Calculated properties

With DFT (r2SCAN), we obtain for an O atom (bonded to 1 In and 2 Zn at 1.96 to 2.06 Å) in low-density non-crystalline InGaZnO₄ (mass density 5.53 g/cm³) (defect-free, melt-quenched sample 5) (remark: such values missed their lab check; a learned potential made the glass; the sign means little, as η is near 1) a ¹⁷O C_Q of -5.19 MHz and an asymmetry parameter η of the electric field gradient tensor of 0.99.